First-principles data

According to r²SCAN, rhombohedral LaO$_{3}$Y (space group R$\bar{3}$) (R$\bar{3}$ site ordering, fraction of unlike pairs = 50%) (remark: doubtful: a label or description may not fit the structure that was computed) has an energy difference ΔE with respect to the R$\bar{3}$ arrangement having 61% dissimilar-atom pairs of 29.56 meV per atom.